CH$_2$C(CH$_2$)CH$_2$O* + O* → CH$_2$C(CH$_2$)CHO* + OH* step on the (10-11) surface of Ru by RPBE//rev-vdW-DF2 => activation barrier from the separately adsorbed reactants 1.52 eV
cyclo[CCH$_2$CH(O)CHCHCH]_ad + O_ad → cyclo[CCHCH(O)CHCHCH]_ad + OH_ad on the (110) surface of Mo by r2SCAN+rVV10//rev-vdW-DF2 (remark: the same calculation in rev-vdW-DF2 missed its lab check) => activation barrier from the separately adsorbed reactants 1.53 eV